First-principles data

Q: What does DFT-r2SCAN give for Ca2SiS4 [P21/m]?
A: The E$_{form}$ is -1.72 eV per atom.

Q: What does DFT-r2SCAN give for ordered Hf$_{0.5}$Ti$_{0.5}$Al [#139]?
A: The E$_{form}$ is -0.41 eV per atom.

Task: estimate the DFT-r2SCAN result for Sc3Ge2N4 [P-3m1].
Answer: E$_{form}$ -1.22 eV per atom

Task: estimate the r2SCAN+rVV10 result for MnTiTa$_{13}$W$_{13}$O$_{77}$ [#146].
Answer: E$_{form}$ -2.60 eV per atom

Q: What does DFT-r2SCAN give for Pb$_2$Sc$_{14}$N$_{10}$S$_3$ [#187]?
A: The E$_{form}$ is -1.85 eV per atom.

Task: estimate the DFT-r2SCAN result for ScHf$_3$N$_4$ [#65].
Answer: E$_{form}$ -2.01 eV per atom

Q: What does DFT-r2SCAN give for BaCdO$_2$ [#152]?
A: The E$_{form}$ is -1.99 eV per atom.

Task: estimate the DFT-r2SCAN result for Ni$_2$GaSi [#225].
Answer: E$_{form}$ -0.32 eV per atom